First-principles data

| Compound | Case | Method | E_ZPE [eV] | Highest vibrational frequency in the harmonic approximation [1/cm] |
|---|---|---|---|---|
| gaseous SiCl(OSiH3)⁻ | doublet, anion of: chloro(siloxo)silicon | ωB97X-D3(BJ) | 0.837 | 2218 |